DFT results

Q: What does transition-state theory on r²SCAN+rVV10 give for Mo(CO)6 adsorbed on a full inhibitor layer of benzotriazole (bound by benzotriazole + NH2* → C6H4N3* + NH3; 3.4 per nm²), less one molecule per cell, on amorphous Si3N4 with 4.3 NH2 and 4.3 NH per nm² (1.16 nm² cell) (remark: not checked against measurements; one patch of a glass that a learned potential made; the slab has a lower form; with estimated vibrations)?
A: The Arrhenius activation energy of molecular desorption at 250 °C is 0.58 eV, the log10 of the desorption prefactor of the molecularly adsorbed species in s⁻¹ at 250 °C is 16.4, the log10[k_des,mol (s⁻¹)] at 150 °C is 9.5, the log10[k_des,mol (s⁻¹)] at 250 °C is 10.8 and the log10[k_des,mol (s⁻¹)] at 350 °C is 11.7.

Task: estimate the r²SCAN+rVV10 result for the band of the N-H stretch of NH2 bonded to Hf and Si (the higher in wavenumber of 2 such; one mode per cell) at the reacting site after the step N-H* + HfCl4 → N-HfCl3* + HCl on α-cristobalite SiO2(101) slab bearing 4.9 NH2 per square nanometer of surface (1.6 nm² per periodic cell) (remark: not checked against measurements; one of several forms of this termination; the product may have lower forms).
Answer: integrated IR absorption intensity per cell, polarised along the surface normal 10 km/mol

Q: What does DD-r²SCAN give for interstitial N in β-Ga2O3 in C2/m (in its lowest form at each charge) (remark: not checked against measurements)?
A: The Ω_rel for q = -1 with EF at the valence-band maximum is 8.8 Å3, the relaxation volume in charge state -1 with the Fermi level at the conduction band minimum is 1.6 Å3, the dE_f/dε_∥ ((001) biaxial strain, tension positive, charge state -1, EF = E_VBM) is -82 meV/% and the strain derivative of the defect formation energy under uniaxial tension along [100], charge state -1, Fermi level at the VBM is 11 meV/%.

Q: What does r²SCAN+rVV10 give for MeSH adsorbed on Ru(0001), with a full layer of H in fcc hollows (coverage 0.99 per nm², intact)?
A: The shortest adsorbate–surface S–Ru distance is 2.71 angstrom, the largest-magnitude change in S-C bond length on adsorption (signed) is -0.005 angstrom, the largest-magnitude change in S-H bond length on adsorption (signed) is 0.005 angstrom and the largest-magnitude change in C-H bond length on adsorption (signed) is 0.002 angstrom.